We ran r2SCAN meta-GGA on near-interfacial H_i defect in an a-HfO₂/a-SiO₂ stack (2.1 Å into the amorphous SiO2 from interface 1, bonded to 1 O at charge +1, bonded to 1 Hf + 1 Si at charge -1) (remark: one site in one model; shallow levels aren't counted; its depth differs with its charge) and found that its stable charge with the Fermi level at the VBM of amorphous HfO2 is 1 e and its stable charge with the Fermi level at the CBM of amorphous HfO2 is -1 e.
When an O vacancy near the interface of amorphous HfO2 on amorphous Al2O3 (1.9 Å into the amorphous Al2O3 from interface 2, at a site bonded to 3 Al + 1 Hf) is calculated with HISS (remark: one site in one model; shallow levels aren't counted; a nearby site is lower; a lower state of another sort isn't counted; a lower structure may be missing), the stable charge with the Fermi level at the VBM of amorphous HfO2 is 2 e and the stable charge with the Fermi level at the CBM of amorphous HfO2 is 0.00 e.